[LAK on r²SCAN geometries] In-Ga-O in the amorphous phase (In:Ga at. ratio 1:1), In atom (bonded to 4 O; to 5 O without the defect; 2.30 Å from the defect) at an O vacancy (charge +2; the missing O was bonded to 2 In and 1 Ga; nearest metals In at 2.3 Å, In at 2.4 Å, Ga at 3.3 Å, In at 3.4 Å and In at 3.6 Å) (remark: such values missed their lab check, which had only other elements; a learned potential made the glass): ¹¹⁵In NQCC (C_Q) = 291 MHz
[HSE06 on r²SCAN geometries] In-Zn-O in the amorphous phase (In:Zn at. ratio 2:1), In atom (bonded to 5 O; 3.95 Å from the defect) at interstitial H (charge -1; as H on metal; nearest metals Zn at 1.7 Å, In at 2.1 Å, In at 3.0 Å, Zn at 3.3 Å and In at 3.9 Å) (remark: such values missed their lab check, which had only other elements; a learned potential made the glass; usually not the lowest form at this charge): ¹¹⁵In NQCC (C_Q) = 184 MHz
[LAK on r²SCAN geometries] amorphous In-Ga-Zn oxide (In:Ga:Zn = 3:1:1), In atom (bonded to 6 O; 3.89 Å from the defect) at an O vacancy with one H 2.8 Å away (charge -1; as H on metal; the missing O was bonded to 3 In and 1 Ga; the metals nearest to the vacant site are Ga at 1.4 Å, In at 2.0 Å, In at 2.5 Å, In at 3.6 Å and Ga at 3.9 Å) (remark: such values missed their lab check, which had only other elements; a learned potential made the glass; metals trap two of the electrons, and in HSE06 such forms are almost never as stable as charge +1): ¹¹⁵In NQCC (C_Q) = 161 MHz
[LAK on r²SCAN geometries] amorphous indium gallium zinc oxide with an atomic ratio of In:Ga:Zn = 2:3:1, In atom (bonded to 5 O at 2.04 to 2.14 Å), sample 5, generated by quenching, no defect introduced (remark: such values missed their lab check, which had only other elements; a learned potential made the glass): ¹¹⁵In NQCC (C_Q) = 179 MHz
[HSE06 on r²SCAN geometries] amorphous In-Ga-Zn oxide (In:Ga:Zn = 3:2:1), In atom (bonded to 5 O and 1 H; to 6 O without the defect; 1.95 Å from the defect) at an O vacancy holding one H (charge -1; as H on metal; the missing O was bonded to 4 In; nearest metals In at 1.9 Å, In at 2.1 Å, In at 2.4 Å, In at 2.9 Å and Ga at 3.5 Å) (remark: such values missed their lab check, which had only other elements; a learned potential made the glass; it may ionize in a larger cell; metals trap two of the electrons, and in HSE06 such forms are almost never as stable as charge +1): ¹¹⁵In NQCC (C_Q) = 246 MHz